Calculated properties

| compound | symmetry | case | method | theoretical E_gap [eV] |
|---|---|---|---|---|
| CdGeN₂ | I-42d, no. 122 | - | r2SCANh | 1.91 |
| Mg₂Zn₃STe₄ | R3m, no. 160 | - | RS-DDH | 2.24 |
| CO₂ | Pa-3, no. 205 | pressure: 2 GPa | DD-RSH-CAM | 12.49 |
| CsScSeTe | R3m, no. 160 | - | HSE06 | 1.65 |